DFT results

monoclinic W3MoC2 (space group No. 10), neutral Vac_{C} (site 3 of 4), 36 atoms per supercell, pure elements as reference
functional: r2SCAN+D3(BJ)
formation energy: 0.7 eV

monoclinic CsFe2S3 (space group No. 12), neutral Vac_{Fe}, 24 atoms per supercell, pure elements as reference
functional: r2SCAN
remark: doubtful: it includes the strain energy of another functional's geometry
formation energy: 2.6 eV

monoclinic MgZnSe2 (space group No. 8), neutral Vac_{Zn} (site 3 of 3), 24 atoms per supercell, pure elements as reference
functional: PBEsol
remark: doubtful: it relaxed to a cell whose proportions differ from the given one's by over 8%
formation energy: 3.5 eV

triclinic Sr2B2S5 (space group No. 1), neutral B_{S} (site 3 of 5), 36 atoms per supercell, pure elements as reference
functional: r2SCAN
formation energy: 5.5 eV

tetragonal KNa2NiO2 (space group No. 139), neutral Vac_{Na}, 30 atoms per supercell, pure elements as reference
functional: r2SCAN+rVV10
remark: doubtful: the cells may be in different spin or electronic states, so their differences needn't come from the stated change
formation energy: 0.6 eV

trigonal GaAl7P8 (space group No. 156), neutral Al_{P} (site 3 of 8), 48 atoms per supercell, pure elements as reference
functional: PBEsol
remark: doubtful
formation energy: 4.3 eV

monoclinic Ge4Si3 (space group No. 8), neutral Vac_{Si} (site 4 of 6), in the germanium-rich limit, using a cell of 42 atoms
functional: PBEsol
remark: doubtful: a label or description may not fit the structure that was computed
formation energy: 2.5 eV

tetragonal YTe2 (space group No. 129), neutral N_{i}, in the yttrium-rich limit, using a cell of 24 atoms
functional: HSE06
remark: doubtful: it includes the strain energy of another functional's geometry
formation energy: 4.1 eV

orthorhombic Ti3Pt2PdZn2Al (space group No. 38), neutral Pt_{Zn}, 27 atoms per supercell, pure elements as reference
functional: BEEF-vdW
remark: doubtful: it includes the strain energy of another functional's geometry
formation energy: -0.7 eV

orthorhombic YCuSi (space group No. 47), neutral Vac_{Y} (next to 4 Cu and 8 Si), 24 atoms per supercell, pure elements as reference
functional: HSE06
remark: doubtful: it includes the strain energy of another functional's geometry
formation energy: 4.6 eV

monoclinic K2Li2PbO4 (space group No. 12), neutral Vac_{Li}, 27 atoms per supercell, pure elements as reference
functional: r2SCAN+rVV10
formation energy: 4.4 eV

tetragonal HfRh2Zn (space group No. 123), neutral Zn_{Rh}, 32 atoms per supercell, pure elements as reference
functional: PBEsol
formation energy: 2.8 eV